Cd2Zn2STe3 (space group R3m, rhombohedral); r2SCAN; mean electron mass 0.12 m_e
L12 TiAl3 (space group Pm-3m), -0.75% biaxial strain in the (001) plane; PBEsol; reflectance at 589 nm 51.16 %; refractive index at 589 nm 3.248; extinction coefficient at 589 nm 2.925; refractive index at 193 nm 0.758; extinction coefficient at 193 nm 3.122
Ga3B4N4P3 (space group R3m), on the lattice of Al3B4N4P3; MS-B86bl; density of states within about 0.4 eV of the Fermi level 0.097 states/eV per atom
SnCd3SeTe3 (space group Amm2, orthorhombic); r²SCAN-L; volume 33.1 Å³/atom
Fe6Ga2N (space group P4/mmm, tetragonal), (001) biaxial strain, ε = +0.8%; r2SCAN (remark: doubtful); volume 11.8 Å³/atom
CuAgCdSiSe2Te2 (space group P1, triclinic); PET-MAD-S 1.6 (machine-learned potential); shear modulus (Hill average) 17.66 GPa; Young's modulus (Hill average) 47.46 GPa; Poisson's ratio (Hill average) 0.344; longitudinal speed of sound in a polycrystal 3.627 km/s; transverse speed of sound in a polycrystal 1.770 km/s; elastic Debye temperature 198.0 K
VPt2Te6 (space group P-3m1, trigonal); PBEsol+DMFT; largest lasting moment of a d shell in the paramagnet 2.327 μB; largest instantaneous moment of a d shell 2.729 μB
Sr4Se3 (space group R-3m, rhombohedral); r²SCAN+D3(BJ); volume 34.3 Å³/atom